DFT results

r2SCAN+rVV10 gives C10H12S4 in No. 2 a nearest-neighbour C–H distance of 1.09 angstrom, a distance between nearest carbon atoms of 1.34 angstrom and a nearest-neighbour C–S distance of 1.75 angstrom.